an O vacancy with added F near the interface of Si4O5N2 on Si(001), 0.6 Å into the amorphous Si4O5N2 from interface 1 by HSE06 (remark: one site in one model; this method missed its lab check) => Fermi contact coupling of 29Si at the atom carrying the most spin, charge state 0 -266.0 MHz
an O vacancy with added NH near the interface of monoclinic HfO2(001) on amorphous SiO2, 0.7 Å into the monoclinic HfO2 from interface 1 by HSE06 (remark: one site in one model; this method missed its lab check) => Fermi contact coupling of 29Si at the atom carrying the most spin, charge state -1 -1197.0 MHz
near-interface N_Si in the SiO2/Si(001) system, d = 2.9 Å into Si from interface 2, 4 bonded Si neighbours by HSE06 (remark: one site in one model; this method missed its lab check) => Fermi contact coupling of 29Si at the atom carrying the most spin, charge state 0 -235.8 MHz
V_Ge center in the near-interface region of SiO2-on-Si0.75Ge0.25(110) with Si0.75Ge0.25 strained in plane to Si, 4.8 Å into Si0.75Ge0.25 from interface 1, local environment 1 Ge + 3 Si by HSE06 (remark: one site in one model; the defect moves or rebonds away from this site; its rebonding leaves an atom further out short of a bond; this method missed its lab check) => Fermi contact coupling of 29Si at the atom carrying the most spin, charge state -3 -440.8 MHz
an N vacancy near the interface of SiO2 on Si3N4 (model 2), 2.2 Å into the amorphous Si3N4 from interface 2, at a site bonded to 3 Si by HSE06 (remark: one site in one model; this method missed its lab check) => Fermi contact coupling of 29Si at the atom carrying the most spin, charge state +2 -209.0 MHz